Crystal, System, Method, Remark, Result
pristine TiN(100), "inhibitor layer of pyrrole (bound by pyrrole → C4H4N* + ½ H2), supercell area of 1.78 nm²", rev-vdW-DF2//r2SCAN+rVV10, r2SCAN+rVV10 missed its lab check on layers' densities and losses, reaction energy per newly adsorbed molecule as the surface density rises from 3.9 to 4.5 molecules/nm² 0.07 eV
adsorbate-free monoclinic HfO2(001) surface, "ordered monolayer of the carboxylic acid C3H6O2 (R-COOH → RCOO* + H*, R = ethyl, H* on a surface anion)", BEEF-vdW on rev-vdW-DF2 geometries, "not checked against measurements; a small difference, which magnifies errors; at one density or more, includes a rearrangement of the surface", grafting energy per additional molecule between grafting densities of 2.53 and 3.79 nm⁻² (negative = favourable) -0.9 eV
pristine (111) facet of Cu, "ordered monolayer of the amine C10H6F17N (R-NH2 → RNH2*, R = 1H,1H,2H,2H-perfluorodecyl)", rev-vdW-DF2, "not checked against measurements; a small difference, which magnifies errors", grafting energy per additional molecule between grafting densities of 2.60 and 3.04 nm⁻² (negative = favourable) -1.6 eV; grafting energy per additional molecule between grafting densities of 3.04 and 3.64 nm⁻² (negative = favourable) -0.7 eV
amorphous Al2O3 with 7.2 OH/nm², "inhibitor layer of butanoic acid (bound by nPrCOOH + OH* → C4H7O2* + H2O), supercell area of 1.11 nm²", ωB97M-V//r2SCAN+rVV10, r2SCAN+rVV10 missed its lab check on layers' densities and losses; one patch of a glass that a learned potential made; the slab has a lower form, reaction energy per newly adsorbed molecule as the surface density rises from 0 to 0.9 molecules/nm² -0.96 eV; reaction energy per newly adsorbed molecule as the surface density rises from 0.9 to 1.8 molecules/nm² -0.84 eV; reaction energy per newly adsorbed molecule as the surface density rises from 1.8 to 2.7 molecules/nm² -0.68 eV; reaction energy per newly adsorbed molecule as the surface density rises from 2.7 to 3.6 molecules/nm² -0.45 eV; reaction energy per newly adsorbed molecule as the surface density rises from 3.6 to 4.5 molecules/nm² -0.29 eV; reaction energy per newly adsorbed molecule as the surface density rises from 4.5 to 5.4 molecules/nm² 0.40 eV